When BaSrHf2O6 (P4/mmm) (+1.2% shear strain between [110] and [001]) is calculated with GGA-PBEsol (remark: doubtful), the harmonic mean of the directional hole effective masses is 1.215 m_e.
We ran GLLB-SC on Ca2OS (P-4m2) and found that its harmonic mean of the directional hole effective masses is 0.740 m_e.
We ran rev-vdW-DF2 on rhombohedral SnHfO₃ (R3̄) (biaxial ε_∥ = +1.5%, (0001) plane) and found that its harmonic mean of the directional hole effective masses is 0.615 m_e, its strain energy E_s is 4.617 meV atom⁻¹ and its average in-plane stress (σ_xx + σ_yy)/2 (tensile > 0) is 2.901 GPa.
We ran LDA on cubic hafnium nickel tin (F4̄3m) (using the HfPdSn cell parameters) and found that its harmonic mean of the directional hole effective masses is 0.520 m_e and its largest on-site spin moment is 0.000 μ_B.
We ran GGA-PBE on monoclinic Sc₂GaIn₃N₆ (Cm) (biaxial ε_∥ = -2%, (100) plane) (remark: doubtful) and found that its harmonic mean of the directional hole effective masses is 0.483 m_e.
We ran AM05 on rhombohedral InAlO₃ (R3m) (remark: doubtful) and found that its harmonic mean of the directional hole effective masses is 1.498 m_e.
We ran GGA-PBEsol on monoclinic Ge₂HfN₄ (P2₁/m) (remark: doubtful) and found that its harmonic mean of the directional hole effective masses is 1.454 m_e.
When monoclinic MgCdAs₂O₇ (C2) is calculated with GGA-PBEsol, the harmonic mean of the directional hole effective masses is 2.277 m_e.
We ran GGA-PBE on monoclinic ordered Ta₁.₅Nb₀.₅O₅ (Pm) (remark: doubtful) and found that its harmonic mean of the directional hole effective masses is 2.130 m_e.
When Sc3In2GaN6 (C2/m) is calculated with LDA, the harmonic mean of the directional hole effective masses is 0.593 m_e.
When alpha-PbO2-type titanium dioxide (-1% strain applied along the [001] axis) is calculated with GFN1-xTB (tight binding), the harmonic mean of the directional hole effective masses is 1.067 m_e, the strain energy E_s is 0.627 meV atom⁻¹ and the σ_uniaxial (tensile > 0) is -2.289 GPa. As measured, unstrained TiO2 (anatase, I41/amd) has a hole mass of 0.8 m_e.
We ran GGA-PBE on matlockite-type BaFI (P4/nmm) (-2.25% uniaxial strain along [110], other dimensions held) (remark: doubtful) and found that its harmonic mean of the directional hole effective masses is 0.968 m_e.
We ran GGA-PBE on orthorhombic BaCdOSe (Cmcm) and found that its harmonic mean of the directional hole effective masses is 0.446 m_e.
When hexagonal MgCd₂S₃ (P6₃mc) (biaxial ε_∥ = -1%, (101̄0) plane) is calculated with GGA-PBE, the harmonic mean of the directional hole effective masses is 0.469 m_e, the strain energy E_s is 1.392 meV atom⁻¹ and the average in-plane stress (σ_xx + σ_yy)/2 (tensile > 0) is -0.776 GPa.
We ran PBE+D3(BJ) on trigonal Ga₄Te₂SeS (P3m1) (remark: doubtful: the gap is so narrow that the bands may be inverted) and found that its harmonic mean of the directional hole effective masses is 0.231 m_e.
When tetragonal RbInS₂ (I4̄2d) is calculated with GGA-PBE, the harmonic mean of the directional hole effective masses is 0.804 m_e.
We ran r2SCAN+D3(BJ)-ATM on trigonal ZrSiC₂ (P3m1) (biaxial ε_∥ = -0.8%, (0001) plane) and found that its harmonic mean of the directional hole effective masses is 1.113 m_e.
When triclinic ordered Hf₀.₂₅Zr₀.₇₅S₂ (P1) (-0.8% strain applied along the [100] axis) is calculated with GGA-PBE, the harmonic mean of the directional hole effective masses is 0.454 m_e, the strain energy E_s is 0.371 meV atom⁻¹ and the σ_uniaxial (tensile > 0) is -0.610 GPa.
We ran r2SCAN+rVV10 on BN (P-6m2) (+2% biaxial strain in the (0001) plane, other dimensions held) (remark: doubtful) and found that its harmonic mean of the directional hole effective masses is 0.958 m_e.
When rhombohedral ordered Ga₀.₅Al₁.₅O₃ (R3) is calculated with PBE+D3(BJ), the harmonic mean of the directional hole effective masses is 1.879 m_e.
When ScBi2FeO6 (R3) is calculated with LDA (remark: not the ground state; doubtful), the harmonic mean of the directional hole effective masses is 3.335 m_e.
We ran revPBE+D3(BJ) on orthorhombic tridymite (silica) (C222₁) (remark: doubtful) and found that its harmonic mean of the directional hole effective masses is 2.401 m_e.
We ran GGA-PBEsol on rhombohedral Li₂TaNbO₆ (R3) (biaxial ε_∥ = +2.25%, (101̄0) plane) (remark: doubtful) and found that its harmonic mean of the directional hole effective masses is 1.769 m_e.
We ran GGA-PBE on monoclinic magnesium metasilicate (C2/m) and found that its harmonic mean of the directional hole effective masses is 2.775 m_e.